Formula  Symmetry  System  Method  ¹⁷O HFC principal value A_ii (lowest in magnitude) [MHz]  ¹⁷O principal hyperfine coupling constant (middle by magnitude) [MHz]  ¹⁷O A-tensor eigenvalue of largest magnitude [MHz]  Core spin-polarisation contribution to A_iso(¹⁷O) [MHz]
α-quartz SiO2  No. 154  C–Cu defect pair (C_Si–Cu_i), charge 0, spin 1/2, about C2 symmetry, nucleus: O with 2 Si at 1.61 Å, 3.14 Å from the atom with the most spin, mean of 2 alike  HSE06  -0.39  -0.43  -2.11  0.23